DFT results

Within r2SCAN+rVV10, TaAlSi38C40 (Pmm2) is found to have a shear elastic modulus of 189 GPa and a Young's modulus of 444 GPa.

SbAsOSeS (P21/c) was studied in r2SCAN+D4, where its shear elastic modulus equals 13 GPa and its Young's modulus equals 33 GPa.